DFT results

| compound | space group | case | functional | d_min(Rh–Se), q = -1 [Å] | Rh dopant offset from the lattice site at q = -1 [Å] |
|---|---|---|---|---|---|
| MgZnSe2 | P-4m2, #115 | Rh atom occupying a Zn lattice site, alloy with ordered site occupancies | DD-RSH-CAM | 2.53 | 0.33 |